Compound & Space group & System & Method & Remark & Result \\
\hline
Si0.5Ge0.5(100)-(2×1):Cl (one Cl per dimer atom) & - & etch step (*Ge)SiCl3 → *GeCl + SiCl2(g) (SiCl2 leaving; once the site has reacted with 2 Cl2), at the Si that starts bonded to Cl at 2.07, Cl at 2.07, Cl at 2.08, Cl at 2.69 and Ge at 2.55 Å, whose 2.07 Å bond breaks, whose 2.55 Å bond breaks, 1.22 nm² cell & r2SCAN+rVV10 & includes the strain of a crowded layer; its k-points omit Γ, so the gap may be too wide; may include the relief of strain in an etched pit; one random arrangement of the alloy; other bonds change too & computed gap of the thin slab with its surface states (after the step, with any gaseous product gone) 1.54 eV \\
non-crystalline In–Ga–Zn oxide with [In]:[Ga]:[Zn] = 2:2:1 & - & O atom (bonded to 3 In and 1 Zn at 2.09 to 2.19 Å), defect-free quenched configuration #6 & LAK on r2SCAN geometries & such values missed their lab check; a learned potential made the glass & quadrupole coupling C_Q of ¹⁷O 2.12 MHz \\
diamond cubic Si & Fd-3m & vacancy of Si next to interstitial F, charge -1, spin 1, about C3v symmetry & HSE & - & net spin on all the F atoms 0.07 electrons; net spin on all the Si atoms 1.94 electrons \\
SiO2 (amorphous, OH surface density 4.1/nm²) & - & etch step (*O)3SiF + CH2F2(g) → (*O)2SiF2 + *OCH2F (CH2F2 breaking the Si-O back bond), cleavage of the 1.63 Å bond of the Si initially coordinated by F at 1.58 Å and O at 1.60, 1.61 and 1.63 Å, cell area 1.45 nm² & r2SCAN+rVV10 & not checked against measurements; one patch of a glass that a learned potential made; one site of one small amorphous model; the reference surface relaxed to a lower form; the surface is metastable, as it has a lower form & adsorption energy before reaction (negative if bound) -0.42 eV; reaction energy (from the separated reactants to the product) -1.37 eV; reaction energy (from the separated reactants to the product, at the best site found) -1.52 eV \\